Calculated properties

According to hybrid DFT (HSE06), orthorhombic Hf<sub>4</sub>InSn [Cmmm] has a density of states within about 0.2 eV of the Fermi energy of 0.348 states/eV per atom.
According to MS-B86bl, hexagonal VSi<sub>2</sub> ((11-20) biaxial strain, ε = +1%) has a density of states within about 0.2 eV of the Fermi energy of 0.575 states/eV per atom, a strain energy per atom of 3.830 meV per atom and a mean in-plane normal stress in the tension-positive convention of 4.593 GPa.